Relaxed structures from a DFT study of Be on Ga's site next to Ga on As's site in GaAs (F-43m)

They can include metastable forms, forms that only their symmetry keeps from distorting, and reference structures, such as a clean host or a free molecule. Many lattices were held, and may come from another functional. Learned potentials proposed many of the starting structures, and made any amorphous part.

A supercell with the defect (31 As, 1 Be and 32 Ga atoms, charge -1), relaxed in r2SCAN:
64
Lattice="0 0 -11.3358 11.3362 0 0 0 -11.3362 0" pbc="T T T"
Ga 8.486 -8.487 -11.334
As 1.376 -9.942 -9.942
As 7.075 -9.924 -9.921
As 4.238 -7.107 -9.932
As 9.918 -7.073 -9.919
As 1.428 -4.278 -9.906
As 7.083 -4.261 -9.925
As 4.251 -1.446 -9.919
As 9.863 -1.421 -9.888
Ga 8.482 -11.33 -8.48
Ga 5.662 -8.505 -8.508
Ga 11.334 -8.5 -8.495
Ga 2.828 -5.684 -8.506
Ga 8.506 -5.656 -8.493
Ga 5.678 -2.828 -8.492
Ga 11.33 -2.843 -8.52
Ga 2.829 -0.002 -8.53
As 4.25 -9.925 -7.095
As 9.923 -9.927 -7.064
As 1.419 -7.071 -7.073
As 7.087 -7.085 -7.084
As 4.244 -4.261 -7.087
As 9.926 -4.243 -7.063
As 1.41 -1.417 -7.104
As 7.105 -1.426 -7.065
Ga 5.691 -11.331 -5.688
Ga 2.836 -8.488 -5.684
Ga 8.513 -8.489 -5.657
Ga 5.677 -5.656 -5.665
Ga 2.816 -2.831 -5.675
Ga 0.023 -5.637 -5.636
Ga 8.541 -2.798 -5.629
Ga 0.005 -0.023 -5.644
As 1.434 -9.899 -4.284
As 4.251 -7.074 -4.253
As 4.283 -1.421 -4.308
As 7.106 -9.927 -4.247
As 9.938 -7.073 -4.232
As 1.375 -4.153 -4.171
As 7.106 -4.243 -4.244
As 10.02 -1.476 -4.15
Be 11.069 -3.115 -3.101
Ga 2.795 -0.069 -2.919
Ga 0.006 -8.525 -2.829
Ga 5.675 -8.5 -2.836
Ga 2.817 -5.649 -2.838
Ga 8.533 -5.637 -2.812
Ga 5.65 -2.843 -2.84
Ga 8.526 -0.023 -2.829
As 4.228 -9.942 -1.458
As 9.999 -4.153 -1.46
As 9.886 -9.899 -1.4
As 1.414 -7.088 -1.421
As 7.097 -7.072 -1.415
As 4.264 -4.278 -1.406
As 7.066 -1.417 -1.424
Ga 1.546 -1.278 -1.289
Ga 2.817 -8.533 -0.017
Ga 5.664 -5.684 -0.006
Ga 11.333 -5.648 -0.018
Ga 2.805 -2.861 -0.029
Ga 8.495 -2.831 -0.018
Ga 11.251 -0.069 -0.04
Ga 5.64 -0.002 -0.005

A supercell with the defect (31 As, 1 Be and 32 Ga atoms, charge -1), relaxed in HSE06:
64
Lattice="0 0 -11.3358 11.3362 0 0 0 -11.3362 0" pbc="T T T"
Ga 8.484 -8.487 -11.333
As 1.375 -9.942 -9.942
As 7.073 -9.924 -9.921
As 4.239 -7.106 -9.931
As 9.918 -7.074 -9.92
As 1.427 -4.282 -9.902
As 7.085 -4.26 -9.925
As 4.251 -1.448 -9.919
As 9.862 -1.421 -9.885
Ga 8.48 -11.331 -8.48
Ga 0 -8.5 -8.495
Ga 5.663 -8.504 -8.507
Ga 2.831 -5.685 -8.502
Ga 8.507 -5.657 -8.492
Ga 5.678 -2.83 -8.492
Ga 11.332 -2.841 -8.519
Ga 2.83 -0.002 -8.531
As 4.249 -9.924 -7.097
As 9.921 -9.927 -7.067
As 1.418 -7.071 -7.072
As 7.087 -7.085 -7.083
As 4.245 -4.261 -7.085
As 9.927 -4.242 -7.064
As 1.412 -1.416 -7.103
As 7.104 -1.427 -7.066
Ga 5.69 -11.332 -5.69
Ga 2.838 -8.487 -5.685
Ga 8.513 -8.49 -5.657
Ga 5.678 -5.657 -5.663
Ga 2.816 -2.831 -5.672
Ga 0.023 -5.636 -5.635
Ga 8.542 -2.799 -5.629
Ga 0.005 -0.023 -5.648
As 1.43 -9.895 -4.289
As 4.25 -7.073 -4.252
As 4.285 -1.421 -4.309
As 7.103 -9.927 -4.249
As 9.936 -7.072 -4.234
As 1.373 -4.152 -4.168
As 7.107 -4.242 -4.243
As 10.018 -1.474 -4.152
Be 11.059 -3.121 -3.111
Ga 2.796 -0.063 -2.93
Ga 0.005 -8.524 -2.829
Ga 5.674 -8.501 -2.834
Ga 2.817 -5.65 -2.835
Ga 8.536 -5.636 -2.81
Ga 5.652 -2.842 -2.838
Ga 8.524 -0.022 -2.829
As 4.227 -9.942 -1.459
As 10.002 -4.152 -1.46
As 9.882 -9.895 -1.403
As 1.414 -7.089 -1.42
As 7.097 -7.071 -1.416
As 4.268 -4.282 -1.406
As 7.068 -1.415 -1.423
Ga 1.547 -1.277 -1.289
Ga 2.819 -8.534 -0.015
Ga 5.668 -5.685 -0.003
Ga 11.335 -5.65 -0.017
Ga 2.809 -2.872 -0.024
Ga 8.498 -2.831 -0.017
Ga 11.242 -0.064 -0.038
Ga 5.639 -0.002 -0.005

A supercell with the defect (31 As, 1 Be and 32 Ga atoms, charge -1), relaxed in PBEsol:
64
Lattice="0 0 -11.3358 11.3362 0 0 0 -11.3362 0" pbc="T T T"
Ga 8.484 -8.487 -11.333
As 1.373 -9.954 -9.953
As 7.074 -9.925 -9.92
As 4.235 -7.111 -9.935
As 9.916 -7.074 -9.918
As 1.431 -4.272 -9.91
As 7.078 -4.263 -9.925
As 4.239 -1.448 -9.931
As 9.859 -1.421 -9.879
Ga 8.478 -11.329 -8.473
Ga 5.662 -8.504 -8.509
Ga 11.332 -8.506 -8.499
Ga 2.826 -5.684 -8.51
Ga 8.505 -5.654 -8.491
Ga 5.671 -2.826 -8.499
Ga 11.335 -2.842 -8.517
Ga 2.829 -0.003 -8.532
As 4.25 -9.925 -7.097
As 9.925 -9.927 -7.06
As 1.419 -7.07 -7.074
As 7.087 -7.084 -7.083
As 4.245 -4.263 -7.092
As 9.929 -4.24 -7.06
As 1.412 -1.413 -7.1
As 7.104 -1.432 -7.066
Ga 5.698 -11.329 -5.692
Ga 2.837 -8.487 -5.686
Ga 8.515 -8.486 -5.656
Ga 5.679 -5.654 -5.665
Ga 2.822 -2.833 -5.675
Ga 0.024 -5.631 -5.629
Ga 8.548 -2.794 -5.622
Ga 0.006 -0.022 -5.638
As 1.438 -9.898 -4.28
As 4.252 -7.074 -4.254
As 4.291 -1.421 -4.312
As 7.11 -9.926 -4.245
As 9.943 -7.07 -4.227
As 7.11 -4.24 -4.241
As 1.379 -4.14 -4.159
As 10.033 -1.478 -4.137
Be 11.12 -3.066 -3.05
Ga 2.784 -0.092 -2.926
Ga 0.01 -8.525 -2.824
Ga 5.671 -8.506 -2.838
Ga 2.822 -5.647 -2.838
Ga 8.541 -5.631 -2.811
Ga 5.653 -2.841 -2.836
Ga 8.532 -0.021 -2.828
As 4.217 -9.954 -1.461
As 10.01 -4.14 -1.454
As 9.89 -9.898 -1.396
As 1.415 -7.084 -1.419
As 7.096 -7.07 -1.415
As 4.261 -4.272 -1.403
As 7.07 -1.413 -1.422
Ga 1.476 -1.335 -1.358
Ga 11.244 -0.092 -0.051
Ga 2.813 -8.539 -0.02
Ga 5.66 -5.684 -0.008
Ga 11.332 -5.647 -0.012
Ga 2.787 -2.845 -0.048
Ga 8.494 -2.833 -0.012
Ga 5.638 -0.002 -0.005

A supercell with the defect (31 As, 1 Be and 32 Ga atoms, charge -1), relaxed in RPBE:
64
Lattice="0 0 -11.3358 11.3362 0 0 0 -11.3362 0" pbc="T T T"
Ga 8.482 -8.479 -11.328
As 1.363 -9.97 -9.967
As 7.069 -9.922 -9.923
As 4.232 -7.117 -9.938
As 9.92 -7.069 -9.915
As 1.436 -4.269 -9.906
As 7.083 -4.267 -9.924
As 4.231 -1.451 -9.939
As 9.857 -1.42 -9.869
Ga 8.472 -11.322 -8.47
Ga 5.662 -8.501 -8.509
Ga 11.334 -8.514 -8.504
Ga 2.829 -5.688 -8.509
Ga 8.511 -5.65 -8.484
Ga 0.001 -2.841 -8.514
Ga 5.667 -2.828 -8.504
Ga 2.826 -0.002 -8.538
As 4.247 -9.922 -7.101
As 9.924 -9.925 -7.057
As 1.415 -7.07 -7.074
As 7.089 -7.083 -7.081
As 4.246 -4.267 -7.087
As 9.934 -4.236 -7.052
As 1.415 -1.411 -7.098
As 7.104 -1.435 -7.066
Ga 5.7 -11.322 -5.698
Ga 2.843 -8.479 -5.688
Ga 8.519 -8.477 -5.651
Ga 5.686 -5.65 -5.66
Ga 2.825 -2.831 -5.673
Ga 0.032 -5.623 -5.62
Ga 8.557 -2.785 -5.613
Ga 0.008 -0.02 -5.635
As 1.442 -9.892 -4.283
As 4.301 -1.42 -4.313
As 7.113 -9.925 -4.246
As 4.256 -7.069 -4.25
As 9.949 -7.065 -4.221
As 7.119 -4.236 -4.237
As 1.38 -4.124 -4.142
As 10.051 -1.479 -4.119
Be 11.129 -3.058 -3.041
Ga 2.767 -0.112 -2.936
Ga 0.013 -8.527 -2.822
Ga 5.666 -8.514 -2.836
Ga 2.824 -5.642 -2.834
Ga 8.55 -5.623 -2.802
Ga 5.656 -2.842 -2.833
Ga 8.535 -0.019 -2.826
As 4.203 -9.97 -1.471
As 10.028 -4.124 -1.454
As 9.888 -9.892 -1.392
As 1.417 -7.083 -1.417
As 7.096 -7.07 -1.419
As 4.264 -4.269 -1.398
Ga 1.409 -1.397 -1.425
As 7.072 -1.411 -1.419
Ga 2.769 -2.837 -0.065
Ga 11.234 -0.112 -0.067
Ga 2.81 -8.549 -0.024
Ga 5.661 -5.688 -0.005
Ga 0 -5.642 -0.01
Ga 8.497 -2.831 -0.009
Ga 5.632 -0.002 -0.008
